Calculated properties

## alpha-quartz SiO2 (space group P3221), Hg on Si's site, net spin 0 μB at charge 0 and 1 μB at charge -1, in a metastable form at charge 0
r2SCAN meta-GGA results
remark: a lower electronic state was found; one vibration describes it poorly; such values missed their lab check
Huang Rhys factor (charge 0, from the geometry of charge -1): 40
effective phonon energy (charge 0, along the 0/-1 configuration coordinate): 11 meV
Huang Rhys factor (charge -1, from the geometry of charge 0): 80
effective phonon energy (charge -1, along the 0/-1 configuration coordinate): 12 meV
emission width at 0 K (electron capture at charge 0): 0.49 eV
emission width at 0 K (hole capture at charge -1): 0.49 eV

## indium gallium zinc oxide (space group P2/m), gallium antisite on the zinc site paired with an oxygen-site vacancy, ordered-cation cell, O site, neighbours 3 In + 1 Zn, d_avg = 2.12 Å, M = 1 μB (q = +2), M = 0 μB (q = +1), metastable at q = +1
DD-r2SCAN results
remark: one charge is never the lowest (negative U); the pair isn't bound at some charges; one vibration describes it poorly; such values missed their lab check
Huang Rhys factor (charge +2, from the geometry of charge +1): 49
effective phonon energy (charge +2, along the +2/+1 configuration coordinate): 30 meV
Huang Rhys factor (charge +1, from the geometry of charge +2): 39
effective phonon energy (charge +1, along the +2/+1 configuration coordinate): 23 meV
emission width at 0 K (hole capture at charge +1): 0.42 eV

## β-trisilicon tetranitride, boron-for-silicon substitution paired with a hydrogen interstitial defect, μ_tot(q = 0) = 0 μB, μ_tot(q = -1) = 1 μB, q = 0 in a metastable atomic configuration
HSE06 hybrid DFT results
remark: a lower electronic state was found; one charge is never the lowest (negative U); one vibration describes it poorly; such values missed their lab check
Huang Rhys factor (charge 0, from the geometry of charge -1): 16
effective phonon energy (charge 0, along the 0/-1 configuration coordinate): 318 meV
effective phonon energy (charge -1, along the 0/-1 configuration coordinate): 62 meV

## monoclinic hafnium(IV) oxide, gold-for-hafnium substitution, total spin moment of 1 μB in the -2 charge state and 0 μB in the -3 charge state
DD-r2SCAN results
remark: it has rearranged away from the named sites; one vibration describes it poorly; such values missed their lab check
Huang Rhys factor (charge -2, from the geometry of charge -3): 100
effective phonon energy (charge -2, along the -2/-3 configuration coordinate): 20 meV
Huang Rhys factor (charge -3, from the geometry of charge -2): 83
effective phonon energy (charge -3, along the -2/-3 configuration coordinate): 17 meV
emission width at 0 K (electron capture at charge -2): 0.38 eV

## monoclinic zirconium(IV) oxide, rhodium-for-zirconium substitution, μ_tot(q = -4) = 1 μB, μ_tot(q = -5) = 0 μB, q = -5 in a metastable atomic configuration
r2SCAN meta-GGA results
remark: one charge is never the lowest (negative U); it has rearranged away from the named sites; one vibration describes it poorly; one charge would lose its carrier to a band; such values missed their lab check
Huang Rhys factor (charge -4, from the geometry of charge -5): 73
effective phonon energy (charge -4, along the -4/-5 configuration coordinate): 17 meV
effective phonon energy (charge -5, along the -4/-5 configuration coordinate): 20 meV

## wurtzite gallium mononitride, germanium-for-nitrogen substitution, total spin moment of 2 μB in the +3 charge state and 3 μB in the +2 charge state
HSE06 hybrid DFT results
remark: one charge is never the lowest (negative U); the same atoms are lower as another defect; the spin is unsure; a lower electronic state was found; one vibration describes it poorly; such values missed their lab check
Huang Rhys factor (charge +3, from the geometry of charge +2): 22
effective phonon energy (charge +3, along the +3/+2 configuration coordinate): 31 meV
Huang Rhys factor (charge +2, from the geometry of charge +3): 76
effective phonon energy (charge +2, along the +3/+2 configuration coordinate): 30 meV
emission width at 0 K (electron capture at charge +3): 0.36 eV

## alpha-aluminum(III) oxide (space group R-3c), bromine-for-oxygen substitution, μ_tot(q = +2) = 1 μB, μ_tot(q = +1) = 0 μB, q = +2 in a metastable atomic configuration
DD-r2SCAN results
remark: one charge is never the lowest (negative U); one vibration describes it poorly; such values missed their lab check
Huang Rhys factor (charge +2, from the geometry of charge +1): 43
effective phonon energy (charge +2, along the +2/+1 configuration coordinate): 25 meV
Huang Rhys factor (charge +1, from the geometry of charge +2): 63
effective phonon energy (charge +1, along the +2/+1 configuration coordinate): 34 meV
emission width at 0 K (electron capture at charge +2): 0.59 eV

## 4H-carborundum, nitrogen-for-carbon substitution paired with a hydrogen interstitial defect, at the k site of C, total magnetic moment 0 μ_B for q = +2 and 1 μ_B for q = +1
HSE06 hybrid DFT results
remark: a lower electronic state was found; it has rearranged away from the named sites; one charge is never the lowest (negative U); the pair isn't bound at some charges; one vibration describes it poorly; from an extrapolated curve; such values missed their lab check
Huang Rhys factor (charge +1, from the geometry of charge +2): 17